Simulation summary

RbPt2Se3 [R-3m]
functional: PBE
volume per atom: 32.6 Å³ per atom